Simulation summary

reaction NiCp(NO)* → Ni(cyclo[CCHCHCHCH])(NO)* + H* on Ni-terminated δ-Ni2Si(100) (axes b < a < c) precovered with 2.9 N(CH3)2 per nm², 1.05 nm² cell | RPBE//rev-vdW-DF2 (remark: the layer rearranges into a higher form than its reference, and a lower one may exist; an adsorbate's ring lies on the surface, and has nearly left its metal; the surface itself rearranges) | forward activation barrier from the adsorbed reactant: 1.00 eV
SiH$_3$Cl(ads) → SiH$_3$(ads) + Cl(ads) on MoSi$_2$(112) (tetragonal, Si termination, F precoverage 16.9 nm⁻²), 1.24 nm² cell | rev-vdW-DF2 (remark: this method missed its lab check on clean surfaces' barriers; the surface itself rearranges; the layer has a lower arrangement that the search missed; may include a further rebuilding of the surface) | forward activation barrier from the adsorbed reactant: 2.89 eV
the reaction CH2NH2* → CHNH2* + H* on Al-terminated Ni2Al3(10-11) | optB88-vdW//rev-vdW-DF2 (remark: the same calculation in rev-vdW-DF2 missed its lab check) | forward activation barrier from the adsorbed reactant: 1.59 eV
the reaction TaHCp2* → TaCp2* + H* on N-terminated ε-TaN(10-11) | rev-vdW-DF2 (remark: this method missed its lab check; an adsorbate's ring lies on the surface, and has nearly left its metal) | forward activation barrier from the adsorbed reactant: 0.48 eV
H$_2$O$_2$* → 2 OH* on Cp-precovered Rh(111) (1.9 Cp/nm²), 1.57 nm² cell | r2SCAN+rVV10//rev-vdW-DF2 (remark: the same calculation in rev-vdW-DF2 missed its lab check on clean surfaces' barriers; the slab's lower magnetic state isn't used) | forward activation barrier from the adsorbed reactant: 0.07 eV | transition-state energy relative to the separately adsorbed products: 3.12 eV
reaction HfHCpCl2* → HfHCpCl* + Cl* on Hf/N-terminated HfN(100) | r2SCAN+rVV10//rev-vdW-DF2 (remark: the same calculation in rev-vdW-DF2 missed its lab check) | forward activation barrier from the adsorbed reactant: 0.35 eV
elementary step IrCl(CO)$_3$* → IrCl(CO)$_2$* + CO* on IrAl(110) (Al/Ir termination) precovered with 5.9 CH$_3$ per nm², 1.02 nm² cell | rev-vdW-DF2 (remark: this method missed its lab check on clean surfaces' barriers) | forward activation barrier from the adsorbed reactant: 0.37 eV | apparent activation barrier, referenced to the gas-phase reactant: -2.25 eV | ΔE$_a$,app (covered − clean), with gas-phase reference states: 0.69 eV
surface reaction CC(O)CHC(O)O_ads → OC(O)CHCO_ads + C$_{ads}$ over Pt(111) | optB88-vdW//rev-vdW-DF2 (remark: the same calculation in rev-vdW-DF2 missed its lab check) | forward activation barrier from the adsorbed reactant: 0.65 eV
cleavage of SiH$_3$Cl* into SiH$_3$* + Cl* on a CoSi$_2$(111) slab terminated by Si and pre-covered by 1.3 diisopropylacetamidinate per nm², 1.49 nm² cell, iPr-amd: N,N'-diisopropylacetamidinate | r2SCAN+rVV10//rev-vdW-DF2 (remark: the same calculation in rev-vdW-DF2 missed its lab check on clean surfaces' barriers) | forward activation barrier from the adsorbed reactant: 0.80 eV | transition-state energy relative to the separately adsorbed products: 1.73 eV | apparent activation barrier, referenced to the gas-phase reactant: 0.40 eV
SiCl$_4$* scission to SiCl$_3$* + Cl* on Si-terminated ZrSi$_2$ (021) (axis convention c < a < b) | r2SCAN+rVV10//rev-vdW-DF2 (remark: the same calculation in rev-vdW-DF2 missed its lab check; DFT didn't follow the whole path) | forward activation barrier from the adsorbed reactant: 0.36 eV | apparent activation barrier, referenced to the gas-phase reactant: -0.02 eV
Si(CH$_3$)$_3$(OC(CH$_3$)(CHC(CH$_3$)(O)))* → Si(CH$_3$)$_2$(OC(CH$_3$)(CHC(CH$_3$)(O)))* + CH$_3$* on the Ni(111) surface | RPBE//rev-vdW-DF2 (remark: the reactant is unbound in this method, so this means little) | forward activation barrier from the adsorbed reactant: 1.51 eV
CH$_3$ transfer from adsorbed Al(Me-amd)(CH$_3$) to the Al/Ru-terminated RuAl(110) surface to form adsorbed Al(Me-amd), Me-amd: N,N'-dimethylacetamidinate | r2SCAN+rVV10//rev-vdW-DF2 (remark: the same calculation in rev-vdW-DF2 missed its lab check; the slab's lower magnetic state isn't used) | forward activation barrier from the adsorbed reactant: 0.09 eV
the reaction C2H4* → CH2CH* + H* on Al-terminated D023-ZrAl3(110) | optB88-vdW//rev-vdW-DF2 (remark: the same calculation in rev-vdW-DF2 missed its lab check) | forward activation barrier from the adsorbed reactant: 1.30 eV | apparent activation barrier, referenced to the gas-phase reactant: 0.22 eV
Co(CO)$_3$(NO)_ads → Co(CO)$_2$(NO)_ads + CO_ads on the Co/Si-terminated (100) face of CoSi (areal density of preadsorbed Si = 13.7 nm⁻²), 1.17 nm² cell | optB88-vdW//rev-vdW-DF2 (remark: the same calculation in rev-vdW-DF2 missed its lab check on clean surfaces' barriers; an adsorbed state may be short-lived) | forward activation barrier from the adsorbed reactant: 0.49 eV
SiH$_2$I$_2$(a) → SiH$_2$I(a) + I(a) on Ti$_5$Si$_3$(0001)-Si/Ti | RPBE//rev-vdW-DF2 (remark: the program warned about an electronic state; an adsorbate has partly split; it probably has a faster way to split) | forward activation barrier from the adsorbed reactant: 0.24 eV
reaction Cu(Me-amd)* → Cu(CH3NC(CH3)NCH2)* + H* on Al-terminated θ-CuAl2(001) precovered with 21.9 Cu per nm², 1.46 nm² cell, Me-amd: N,N'-dimethylacetamidinate | RPBE//rev-vdW-DF2 (remark: the surface itself rearranges; the layer rearranges into a lower form than its reference; an adsorbed state may be short-lived; the layer has a lower arrangement that the search missed; counts from the reactant's rearranged layer; the top may be too high, as its layer is in a higher form than the reactant's; the layer is metastable) | forward activation barrier from the adsorbed reactant: 1.79 eV